We ran HSE06 on ordered BeZnTe0.5S1.5 (Cm, no. 8) (remark: doubtful: it includes the strain energy of another functional's geometry) and found that its E_mix (ref. BeZnTe2 and BeZnS2, both R3m) is 109.2 meV atom⁻¹.
We ran HSE06 on BeSTeZn (Cm, no. 8) (remark: doubtful: it includes the strain energy of another functional's geometry) and found that its E_mix (ref. BeZnTe2 and BeZnS2, both R3m) is 66.09 meV atom⁻¹.